Simulation summary

formula  symmetry  system  method  result
magnesium iron chromium oxide (MgFeCr4O8)  Imm2  +1.5% axial strain along [100] at fixed cross-section  DFT-PBE  avg. NN distance rNN 1.998 Å; smallest first-neighbour distance of iron 1.982 Å; maximum first-shell bond length around iron 2.003 Å
hafnium niobium oxide (HfNbO4)  P-4m2  +2% axial strain along [001] at fixed cross-section  DFT-PBEsol  avg. NN distance rNN 2.041 Å; smallest first-neighbour distance of hafnium 2.052 Å; maximum first-shell bond length around hafnium 2.052 Å
Ag3Cd intermetallic  P6_3/mmc  +2% axial strain along [11-20] at fixed cross-section  DFT-PBEsol  avg. NN distance rNN 2.897 Å; smallest first-neighbour distance of cadmium 2.915 Å; maximum first-shell bond length around cadmium 2.959 Å
copper cobalt tin sulfide  Fmm2  +3% axial strain along [001] at fixed cross-section  DFT-PBEsol  avg. NN distance rNN 2.278 Å; smallest first-neighbour distance of cobalt 2.232 Å; maximum first-shell bond length around cobalt 2.234 Å